DFT results

Compound & Space group & System & Theory & Remark & Result \\
\hline
K2NaYCl6 & R-3 & +3% biaxial strain parallel to (0001) & SevenNet-0 (machine-learned potential) & - & V/N 31.1 Å^3/atom \\
Cd5ZnSTe5 & Pmm2 & - & WC & - & electron effective mass m* 0.06 m0 \\
BaSr2CaS4 & Cmmm & -1% biaxial strain parallel to (001) & PBEsol & - & directionally averaged hole effective mass (harmonic mean) 0.509 m0; E(ε) − E(0) 1.995 meV per atom; mean in-plane normal stress in the tension-positive convention -1.077 GPa \\
Sr4Ag4AsPBi2 & P3m1 & - & M05-2X & doubtful & computed band gap 2.06 eV \\
Nb3W3Mo2 & Cmm2 & [100] axis strained by +3%, remaining dimensions unchanged & r2SCAN & - & average DOS within approximately ±0.2 eV of the Fermi level 0.582 states/eV per atom; E(ε) − E(0) 18.49 meV per atom; σ (uniaxial, tension positive) 11.43 GPa \\
La4Au3Cu & Pmm2 & - & PET-OMat-S (machine-learned potential) & - & formation enthalpy -0.67 eV per atom \\
Ti6AgAu & Pm-3 & - & MS2 & doubtful: it includes the strain energy of another functional's geometry & formation enthalpy -0.20 eV per atom \\
InAl4PAs4 & R3m & - & HLE17 & - & directionally averaged hole effective mass (harmonic mean) 0.312 m0 \\
PbGe2SSe2 & Imm2 & at 2 GPa & r2SCAN & - & median energy of optical excitations 2.596 eV \\
NiAg2CuO4 & P2/m & +1% biaxial strain parallel to (001) & r2SCAN & - & maximum local spin moment 0.858 μ_B; mean in-plane normal stress in the tension-positive convention 2.644 GPa \\
FeCoAl & P6_3/mmc & - & r2SCAN & - & magnetic moment per atom 1.28 Bohr magnetons per atom \\
Hf2Zr2SSe7 & P3m1 & +1.5% biaxial strain parallel to (0001) & rev-vdW-DF2 & - & computed minimum direct energy gap 1.017 eV \\